Calculated properties

compound & symmetry & theory & ρ × λ (worst axis) [×10⁻¹⁶ Ω m²] \\
\hline
LaRhAs2 & Cmcm & r²SCAN & 48.0 \\
Ag$_{3}$La$_{2}$ & Fdd2 & r²SCAN & 27.2 \\
Ga$_{3}$AuPd$_{2}$Mg$_{3}$ & P$\bar{6}$2m & r²SCAN & 17.5 \\
ZnCu$_{5}$Pd$_{6}$ & Cmmm & r²SCAN & 13.4 \\
In$_{3}$CuPd$_{12}$ & P4/mmm & r²SCAN & 22.6 \\
AlZnCuPd & P4mm & r²SCAN & 9.01 \\
CaBa$_{2}$ & Pnma & r²SCAN & 86.5 \\
InPt$_{4}$Zr & Cmcm & r²SCAN & 39.2 \\